LAK on r2SCAN geometries gives an O atom (bonded to 3 Ga at 1.82 to 1.98 Å) (the lower in coupling of 2 such) in gallium zinc oxide (amorphous, 5 Ga per 1 Zn) (undefected host, quenched structure no. 6) (remark: such values missed their lab check; a learned potential made the glass) a C_Q (e²qQ/h) of ¹⁷O of 4.87 MHz. hybrid DFT (HSE06) gives a Ga vacancy with added H near the interface of Al2O3 on As-terminated In0.5Ga0.5As(001) (5.4 Å below the upper Al2O3/As-terminated In0.5Ga0.5As(001) interface (interface 1), in the In0.5Ga0.5As) (remark: one site in one model; this method missed its lab check) an isotropic As-75 hyperfine coupling constant of the atom with the largest spin density, charge state -1 of 314.8 MHz. HSE06 ΔSCF on r2SCAN+rVV10 geometries predicts that an S atom (in C8H19MoN2S; bonded to H and Mo; accepting an H bond from O) of the adsorbed product of the step O-Mo(NtBu)2(NMe2)* + H2S → O-Mo(NtBu)2(SH)* + HNMe2 (earlier: Mo(NtBu)2(NMe2)2 binds at O-H and loses NMe2 as HNMe2) on α-cristobalite SiO2(101) with 4.9 single silanols per nm² (coverage 0.61 per nm²) (remark: its lab check passed, but had no case like this; the product may have lower forms) has a S 2p3/2 core ionization energy (relative to the vacuum level of the surface with no adsorbate, calibrated using one experimental peak) of 168.19 eV. RPBE on rescaled rev-vdW-DF2 geometries predicts that outward N diffusion at the C49-TiSi2(021) surface with Si termination (axes a < c < b, the most weakly bound atom of an adsorbed layer of 4.9 N atoms/nm² (4 per cell), with the others left on the surface, from its most stable site up to 2.37 Å deep to that on the surface) (remark: not checked against measurements; the real surface would probably be partly covered by its own adatoms) has an overall activation energy (no ZPE) of 0.64 eV.